Simulation summary

2H-MoS₂ (space group P6₃/mmc) / PBEsol, with the gap widened to HSE06's / high-frequency dielectric constant with the band gap corrected to the HSE06 value 10.7 / ε_static (Eg widened to the HSE06 value) 10.8
Al₂Zn₂S₅ (space group P2₁) / PBEsol, with the gap widened to HSE06's / high-frequency dielectric constant with the band gap corrected to the HSE06 value 4.7 / ε_static (Eg widened to the HSE06 value) 7.5
AlCd₂AgTe₄ (space group I4̄), carriers: electrons / PBEsol, with the gap widened to HSE06's / high-frequency dielectric constant with the band gap corrected to the HSE06 value 7.4 / ε_static (Eg widened to the HSE06 value) 10.2
Sn₂Be₂As₃P (space group C2) / PBEsol, with the gap widened to HSE06's / high-frequency dielectric constant with the band gap corrected to the HSE06 value 10.9 / ε_static (Eg widened to the HSE06 value) 12.8
AlMg₂AgTe₄ (space group I4̄2m) / PBEsol, with the gap widened to HSE06's / high-frequency dielectric constant with the band gap corrected to the HSE06 value 6.1 / ε_static (Eg widened to the HSE06 value) 8.2
SnS2 (space group R-3m) / PBEsol, with the gap widened to HSE06's / high-frequency dielectric constant with the band gap corrected to the HSE06 value 6.3 / ε_static (Eg widened to the HSE06 value) 13.1
Cd3BeTe4 (space group P-43m) / PBEsol, with the gap widened to HSE06's / high-frequency dielectric constant with the band gap corrected to the HSE06 value 7.2 / ε_static (Eg widened to the HSE06 value) 10.0
AlGaAg₂Se₄ (space group I4̄) / PBEsol, with the gap widened to HSE06's / high-frequency dielectric constant with the band gap corrected to the HSE06 value 6.6 / ε_static (Eg widened to the HSE06 value) 9.3
Ca₃SrO₄ (space group Cmmm), carriers: electrons / PBEsol, with the gap widened to HSE06's / high-frequency dielectric constant with the band gap corrected to the HSE06 value 3.4 / ε_static (Eg widened to the HSE06 value) 19.6
defect chalcopyrite CdIn2Te4 (space group I-4) / PBEsol, with the gap widened to HSE06's / high-frequency dielectric constant with the band gap corrected to the HSE06 value 8.1 / ε_static (Eg widened to the HSE06 value) 11.3
SrBi2O6 (space group P-31m) / PBEsol, with the gap widened to HSE06's / high-frequency dielectric constant with the band gap corrected to the HSE06 value 3.8 / ε_static (Eg widened to the HSE06 value) 11.1
cubic GaP / PBEsol, with the gap widened to HSE06's / high-frequency dielectric constant with the band gap corrected to the HSE06 value 9.5 / ε_static (Eg widened to the HSE06 value) 11.6
Si-I / PBEsol, with the gap widened to HSE06's / high-frequency dielectric constant with the band gap corrected to the HSE06 value 11.6 / ε_static (Eg widened to the HSE06 value) 11.6
ZnBe3Te4 (space group P-43m), carriers: holes / PBEsol, with the gap widened to HSE06's / high-frequency dielectric constant with the band gap corrected to the HSE06 value 6.9 / ε_static (Eg widened to the HSE06 value) 8.5
α-BeO / PBEsol, with the gap widened to HSE06's / high-frequency dielectric constant with the band gap corrected to the HSE06 value 2.9 / ε_static (Eg widened to the HSE06 value) 7.0
AlZnPS (space group R3m) / PBEsol, with the gap widened to HSE06's / high-frequency dielectric constant with the band gap corrected to the HSE06 value 6.2 / ε_static (Eg widened to the HSE06 value) 9.1